According to WC, LuVO₃ perovskite (remark: doubtful: it includes the strain energy of another functional's geometry) has a formation energy from the elements of -3.07 eV atom⁻¹.
According to SevenNet-l3i5 (machine-learned potential), VMoC in P3m1 has a formation energy from the elements of -0.30 eV atom⁻¹.
According to SevenNet-l3i5 (machine-learned potential), Magnéli phase Ti6O11 in P-1 has a formation energy from the elements of -3.00 eV atom⁻¹. Experimentally, it has a formation enthalpy of -5248.1 kJ/mol (298 K).
According to LAK, CdPbP₂ in No. 122 has a formation energy from the elements of -0.01 eV atom⁻¹.
According to GGA-PBEsol, Zr₃Ta₂AlC₂ in No. 156 has a formation energy from the elements of -0.51 eV atom⁻¹.
At the r2SCAN meta-GGA level, SrCuO₄ in No. 2 shows a formation energy from the elements of -1.31 eV atom⁻¹.
According to SevenNet-0 (machine-learned potential), NaAlSn₂O₆ in No. 146 has a formation energy from the elements of -1.99 eV atom⁻¹.
At the r2SCAN+rVV10 level, ZrTiGe in No. 189 (remark: doubtful: it includes the strain energy of another functional's geometry) shows a formation energy from the elements of -0.58 eV atom⁻¹.
At the optPBE-vdW level, LaTa₂Fe₃ in No. 123 (remark: doubtful: it includes the strain energy of another functional's geometry) shows a formation energy from the elements of -0.04 eV atom⁻¹.
According to DFT-LDA, GaGe2Sb in I-42d (remark: doubtful: it includes the strain energy of another functional's geometry) has a formation energy from the elements of 0.04 eV atom⁻¹.
According to r2SCAN+D3(BJ), W3Se4STe in Cm has a formation energy from the elements of -0.57 eV atom⁻¹.
According to rev-vdW-DF2, Hf₆CuZn₅ in No. 71 (remark: doubtful: it includes the strain energy of another functional's geometry) has a formation energy from the elements of -0.25 eV atom⁻¹.
According to PET-OMat-S+D3(BJ) (machine-learned potential), W3Se2S3Te in Cm has a formation energy from the elements of -0.67 eV atom⁻¹.
According to DFT-LDA, Co₄Ni₅ in No. 139 (remark: doubtful: it includes the strain energy of another functional's geometry) has a formation energy from the elements of 0.02 eV atom⁻¹.
At the WC level, HfSnS4 in Imma shows a formation energy from the elements of -0.96 eV atom⁻¹.
At the MS1 level, Cs₄TeHI in No. 107 (remark: doubtful: it includes the strain energy of another functional's geometry) shows a formation energy from the elements of -1.03 eV atom⁻¹.